| Formula | Space group | System | expt. | Functional | Computed Eg^dir [eV] |
|---|---|---|---|---|---|
| cubic strontium magnesium tungstate | - | at 2 GPa | Sr2MgWO6 (I4/m) at ambient pressure: optical gap 3.6 eV (onset of absorption, approximate) | DFT-PBE | 2.927 |
| InO6ScY2 | R3, rhombohedral | - | - | SCAN | 4.330 |
| Cs2Pb2Cl3IBr2 | Pmm2 | +2% biaxial strain in the (001) plane, other dimensions held | - | PBEsol0 | 2.995 |
| titanium(IV) oxide | P2_1/c, monoclinic | on the lattice of HfO2 | unstrained TiO2 (anatase, I41/amd): smallest direct gap 3.5 eV | PBE0 | 4.913 |